At the RPBE//rev-vdW-DF2 level, SiBr3Cl on the Si-terminated (110) surface of Mo3Si (remark: the same calculation in rev-vdW-DF2 missed its lab check) shows an adsorption energy E_ads (negative = bound) of 0.42 eV and an E_f (vs. HCl(g), SiH4(g), HBr(g), H2(g)) of -2.23 eV.